We ran HSE06 on LaRhGe (space group P4/nmm, #129) and found that its elastic constant C33 is 50.32 GPa, its elastic constant C44 is 35.42 GPa, its Poisson's ratio (Hill average) is 0.208, its longitudinal speed of sound in a polycrystal is 3.888 km/s, its transverse speed of sound in a polycrystal is 2.361 km/s and its elastic Debye temperature is 275.7 K.